Computed values

Calculations on H loss from cyclo[C(C)CCHCHCHCH]* to the surface, giving cyclo[C(C)CCCHCHCH]* + H*, on Ru(101̄5) with r2SCAN+rVV10//rev-vdW-DF2 (remark: not checked against measurements) yield a reaction energy (each species adsorbed separately) of 0.36 eV. Calculations on the reaction HF* → F* + H* on Mo(110) precovered with 11.6 C per nm² (1.12 nm² cell) with rev-vdW-DF2 (remark: not checked against measurements; the surface itself rearranges; the layer rearranges into a lower form than its reference; an adsorbed state may be short-lived; the layer has a lower arrangement that the search missed; the search may have missed a lower arrangement of the layer; may include a further rebuilding of the surface) yield a reaction energy (each species adsorbed separately) of -1.76 eV.